La3 Pd7 Sb4 in C2/m by r2SCAN -> La 5d PDOS at EF (states/eV/La atom) 0.42, La 4f PDOS at EF (states/eV/La atom) 0.072, Pd 4d PDOS at EF (states/eV/Pd atom) 0.33, Sb 5s PDOS at EF (states/eV/Sb atom) 0.032, Sb 5p PDOS at EF (states/eV/Sb atom) 0.57
Cu1 Mg5 Pt6 in Immm by r2SCAN -> Pt 5d PDOS at EF (states/eV/Pt atom) 0.21, Cu 3d PDOS at EF (states/eV/Cu atom) 0.17